DFT results

cubic Na$_{3}$PS$_{4}$
functional: HSE06
E$_{f}$: -0.98 eV per atom

RbFe(SO$_{4}$)$_{2}$ (C2/m, No. 12)
functional: r2SCAN+U
E$_{f}$: -1.77 eV per atom